DFT results

Q: What does r2SCAN meta-GGA give for hexagonal GeMnN2 (P63/mmc)?
A: The DOS within ~0.2 eV of EF is 0.269 states/eV per atom, the spin polarization near the Fermi level is 6.67 %, the GH is 121.0 GPa, the isotropic Young's modulus in the Voigt–Reuss–Hill (VRH) scheme is 300.1 GPa, the elastic stiffness c11 is 291.0 GPa and the elastic stiffness c12 is 97.21 GPa.

Q: What does r2SCAN meta-GGA give for Nb6FeBi2 (P-62m) (-4.5% biaxial strain in the (11-20) plane) (remark: doubtful: the cells may differ in a second way, such as a distortion that only some of them made, so their differences needn't come from the stated change)?
A: The shortest Nb nearest-neighbour distance is 2.442 angstrom.